Simulation summary

| formula | space group | system | functional | bulk modulus [GPa] |
|---|---|---|---|---|
| W2VSi6 | Fmmm, orthorhombic | - | SevenNet-0 (machine-learned potential) | 219 |
| WCo3 | Pm-3m | - | PET-OMat-S (machine-learned potential) | 255 |
| Sc3InAl2N6 | Cm, monoclinic | - | SevenNet-l3i5 (machine-learned potential) | 192 |
| InC | Fm-3m, cubic | with the lattice vectors of InN | LDA | 209 |